Simulation summary

Task: estimate the DFT (PBE) result for In3P2As (P3m1).
Answer: C44 25.28 GPa, νH 0.279, HV (empirical estimate) 4.318 GPa, polycrystalline longitudinal sound velocity 4.383 km/s, polycrystalline shear wave velocity 2.428 km/s and Debye characteristic temperature from elastic data 266.9 K

Task: estimate the PET-MAD-S 1.6+D3(BJ) (machine-learned potential) result for HfSn3S7Se (P3m1).
Answer: C44 8.46 GPa and νH 0.258

Q: What does PET-OMat-S (machine-learned potential) give for BaAu3Ga4 (P4/mmm)?
A: The C44 is 20.37 GPa, the νH is 0.366, the polycrystalline longitudinal sound velocity is 3.012 km/s, the polycrystalline shear wave velocity is 1.383 km/s and the Debye characteristic temperature from elastic data is 164.6 K.

Q: What does PET-OMAD-S (machine-learned potential) give for Pd4GeSi (P-6)?
A: The C44 is 75.76 GPa.